Simulation summary

Calculations on CuScSnS3 (P21/m) with r²SCAN yield a field gradient Vzz (Cu) of 2.33 ×10²¹ V/m², a field gradient's asymmetry (Cu) of 0.40, a quadrupole coupling size (Cu) of 12.4 MHz, a highest NQR line (Cu) of 6.35 MHz, a field gradient Vzz (Sc) of -1.68 ×10²¹ V/m² and a field gradient's asymmetry (Sc) of 0.47.
With r2SCAN shifted to the HSE06 gap, we obtain for Ag₂S₄SnTi (No. 31) a refractive index at 589 nm (along a) of 4.18, a refractive index at 589 nm (along b) of 3.48 and a refractive index at 589 nm (along c) of 3.47.
With r²SCAN, we obtain for BaGeSnZn₂ (No. 107) a quadrupole coupling size (Zn) of 5.58 MHz, a highest NQR line (Zn) of 1.67 MHz, a field gradient Vzz (Sn) of 11.0 ×10²¹ V/m², a field gradient's asymmetry (Sn) of 0.00, a field gradient Vzz (Ge) of 7.45 ×10²¹ V/m² and a field gradient's asymmetry (Ge) of 0.00.
With r2SCAN+rVV10, we obtain for BrCClDy₂ (No. 156) an electron mass (in the ab plane) of 0.34 m_e and an electron mass (along c) of 2.1 m_e.
With r²SCAN, we obtain for Zn2P3Cl (C2/c) a quadrupole coupling size (Cl) of 16.7 MHz and a highest NQR line (Cl) of 8.42 MHz.
Calculations on Ba₃In₃Zn₂ (No. 63) with r²SCAN yield a mean interband ε2 from 800 to 2500 nm of 27.
Calculations on AgNa₂O₄Pt (No. 10) with r²SCAN yield a field gradient Vzz (Ag) of 9.26 ×10²¹ V/m² and a field gradient's asymmetry (Ag) of 0.10.
Calculations on C₃₀H₃₄O₈ (No. 5) with r2SCAN+rVV10 yield an energy above hull of 206 meV/atom, a cohesive energy of 4.86 eV/atom and a density of 1.44 g/cm³.
With r2SCAN shifted to the HSE06 gap, we obtain for K₃LaNd₂O₆ (No. 12) a refractive index at long wavelengths of 1.84, an electronic permittivity of 3.38, a refractive index at 589 nm of 1.87, a birefringence at long wavelengths of 0.094, a birefringence at 589 nm of 0.102 and a Abbe number of 36.
Calculations on tin-119 Mössbauer spectra of Ag₂Sn₄Sr₃ (No. 12) with r²SCAN yield a mean isomer shift against CaSnO3 or SnO2 of 2.04 mm/s.
Calculations on I₂IrTh₂ (No. 12) with r2SCAN+rVV10 yield a formation energy of -1.28 eV per atom.
Calculations on BiSc₅Si₂ (No. 140) with r²SCAN yield a formation energy of -0.75 eV per atom.